Simulation summary

## ordered Mg$_{0.25}$Zn$_{0.75}$SiN$_2$ [R-3m, no. 166]
DFT (PBEsol) results
reciprocal of the direction-averaged inverse hole effective mass: 0.742 mₑ